DFT results

[r²SCAN] cubic SrMnO3: shear modulus = 127 GPa, Young's modulus = 313 GPa
[r²SCAN] InHf4N3 in P63/mmc: shear modulus = 122 GPa, Young's modulus = 304 GPa
[r²SCAN+rVV10] Mg2ZnS3 in Cmc21: shear modulus = 24 GPa, Young's modulus = 63 GPa
[r²SCAN] trigonal Ca2Ga2Se2S3 in P-3m1: shear modulus = 17 GPa, Young's modulus = 42 GPa
[r²SCAN] Sr2Nb2O7 in Fd-3m: shear modulus = 98 GPa, Young's modulus = 243 GPa
[r²SCAN] LaMgGa in P-62m: shear modulus = 37 GPa, Young's modulus = 90 GPa
[r²SCAN+D4] skippenite (Bi2TeSe2) in R-3m: shear modulus = 18 GPa, Young's modulus = 45 GPa
[r²SCAN] Ti6Ge2C in P-3m1: shear modulus = 65 GPa, Young's modulus = 168 GPa
[r²SCAN] tetragonal GaSbO4 in I4_1md: shear modulus = 110 GPa, Young's modulus = 283 GPa